{"compound": "TiGeO4", "space_group": "Cmmm", "system": "+1.6% biaxial strain in the (001) plane, other dimensions held", "method": "optB88-vdW", "computed smallest direct gap [eV]": 1.134}
{"compound": "tin dioxide (SnO2)", "space_group": "P6222, No. 180", "method": "GGA-PBEsol", "computed smallest direct gap [eV]": 2.025, "lab value": "SnO2 (P42/mnm): band gap 3.54 eV"}
{"compound": "InAlSb2", "space_group": "P3m1", "method": "GW (G0W0 from LDA)", "computed smallest direct gap [eV]": 0.858}
{"compound": "ordered CaSe0.25Te0.75", "space_group": "P-4m2, No. 115", "method": "HSE06@PBE", "computed smallest direct gap [eV]": 3.271}